With r2SCAN+D3(BJ), we obtain for Sb-site Te (TeSb) (next to 4 Ga) in ordered In₀.₂Ga₀.₈As₀.₄Sb₀.₆ (I-4m2) (sublattice concentration 1/15) (remark: doubtful) a ΔE_sub of 0.0 eV. Calculations on a neutral Si monovacancy (VSi) in ordered Fe₃Ge₀.₅Si₀.₅ (P4/mmm) (supercell size: 32 atoms) with r²SCAN yield an average outward breathing displacement of the defect's nearest neighbours of -0.028 angstrom and a maximum host-atom displacement Δr_max of 0.055 angstrom. Calculations on Al-site Ga (GaAl) in Al1 H6 I1 O4 (C2/c) (sublattice concentration 1/4) with GGA-PBEsol yield a ΔE_sub of 3.1 eV. With HSE06, we obtain for Al-site Zn (ZnAl) in MoSi2-type Au₂Al (sublattice concentration 1/16) a ΔE_sub of 0.5 eV. Calculations on Fe1 Nb3 (P4/mmm) with OFR2 yield a N(E) within ~0.4 eV of EF of 0.841 states/eV per atom and a spin polarization near the Fermi level of 15.71 %. With HSE06, we obtain for the Al1 Co2 Si2 (10-10) surface (P-3m1) (6.7 Å thin film) a N(E) within ~0.2 eV of EF of 0.316 states/eV per atom. With r2SCAN+rVV10, we obtain for F-site S (SF) in F6 Mg1 Mn1 Tl2 (Fm-3m) (sublattice concentration 1/18) (remark: doubtful) a ΔE_sub of 4.5 eV. With GGA-PBEsol, we obtain for Sn-site Ga (GaSn) (site 4 of 5) in ordered Sn₀.₄₃₇₅Ge₀.₁₂₅Si₀.₄₃₇₅ (P2) (sublattice concentration 1/14) a N(E) within ~0.4 eV of EF of 0.159 states/eV per atom. Calculations on the Cu5 Pd6 Ta1 (010) surface (Cmmm) (17.6 Å thin film) with r²SCAN yield a N(E) within ~0.2 eV of EF of 0.304 states/eV per atom. Calculations on Br6 Cu2 Te1 (R-3) with HSE06+D3 yield a unit cell dimension a of 6.841 angstrom, a lattice parameter c of 19.80 angstrom, a density ρ of 4.556 g/cc, a mean distance to the closest neighbouring atom of 2.415 angstrom and an average layer-to-layer distance of 6.601 angstrom. Calculations on a neutral Ca monovacancy (VCa) (next to 3 Al, 6 Ca and 5 Mg) in Al1 Ca3 Mg2 (Cmmm) (supercell size: 36 atoms) with HISS yield a N(E) within ~0.4 eV of EF of 0.569 states/eV per atom. With GGA-PBEsol, we obtain for the Ga1 Mg4 Pt2 Si1 (11-20) surface (P-6m2) (8.6 Å thin film) a N(E) within ~0.2 eV of EF of 0.343 states/eV per atom.